1. α-Si3N4, (0001) biaxial strain, ε = +1.5%: PBE mean in-plane normal stress in the tension-positive convention 6.881 GPa
2. alpha-quartz SiO2, (0001) in-plane biaxial strain of +3%, no out-of-plane cell relaxation: PBE (remark: doubtful) mean in-plane normal stress in the tension-positive convention 2.733 GPa